Simulation summary

Q: What does LAK give for ScTiRu6B [P4/nmm, #129]?
A: The density of states N(E) averaged over approximately EF ± 0.4 eV is 1.074 states/eV per atom.

Q: What does r²SCAN+rVV10 give for C18H8N4Te2 [C2/m] (at 1 GPa)?
A: The density of states N(E) averaged over approximately EF ± 0.4 eV is 0.127 states/eV per atom.

Task: estimate the hybrid DFT (HSE06) result for ScAu4As2 [P42/mnm] (on the lattice of ScCu4As2).
Answer: density of states N(E) averaged over approximately EF ± 0.4 eV 0.212 states/eV per atom

Task: estimate the DFT (r2SCAN) result for Ru2Co3Si10 [R-3m, #166] (at 2.5 GPa).
Answer: density of states N(E) averaged over approximately EF ± 0.4 eV 0.361 states/eV per atom

Task: estimate the rev-vdW-DF2 result for Mn5Si3 [P6_3/mcm, #193] (remark: doubtful: the average over energy may be far from the value at the Fermi level itself, and can even change the other way).
Answer: density of states N(E) averaged over approximately EF ± 0.4 eV 1.149 states/eV per atom

Task: estimate the DFT (r2SCAN) result for Al3B5N5As3 [P3m1, #156].
Answer: density of states N(E) averaged over approximately EF ± 0.4 eV 0.073 states/eV per atom

Q: What does DFT (PBEsol) give for Ca2Ag8BiSb [P-4m2, #115] (+2.25% shear strain between [100] and [001])?
A: The density of states N(E) averaged over approximately EF ± 0.4 eV is 0.333 states/eV per atom, the energy difference ΔE with respect to the unstrained lattice is 1.130 meV per atom and the τ is 0.772 GPa.

Task: estimate the DFT (r2SCAN) result for Ir2Pt5Ge3Si5 [R3m, #160] (on the lattice of Co2Pt5Ge3Si5).
Answer: density of states N(E) averaged over approximately EF ± 0.4 eV 0.448 states/eV per atom